formula & symmetry & theory & theoretical band gap [eV] \\
\hline
Ca2TiSnO6 & Pmm2 & GGA-PBEsol & 2.82 \\